Calculated properties

PdMn3 [P-4m2, tetragonal] was studied in MACE-MPA-0 (machine-learned potential) (remark: doubtful), where its polycrystalline shear modulus in the Voigt-Reuss-Hill approximation equals 57.85 GPa, its polycrystalline Young's modulus (Hill) equals 145.4 GPa, its highest zone-center phonon frequency of the computed cell equals 208.0 1/cm, its Poisson's ratio ν_H in the Hill approximation equals 0.257, its longitudinal sound velocity v_l (polycrystalline) equals 4.631 km s⁻¹ and its v_t (polycrystal) equals 2.650 km s⁻¹.